Compound & Symmetry & System & Theory & Remark & Defect formation enthalpy ΔH$_{f}$ [eV] \\
\hline
tetragonal RhTaZn$_{2}$ & P4mm, No. 99 & V$_{Ta}^{0}$ defect, 32-atom supercell, elemental reference states & DFT-HSE06 & doubtful: it includes the strain energy of another functional's geometry & 2.36 \\
Mg2Zn6S7Se & Cm & neutral Mg vacancy (site 2 of 2), 32-atom cell, from the pure elements & DFT-HSE06 & doubtful: it includes the strain energy of another functional's geometry & 6.32 \\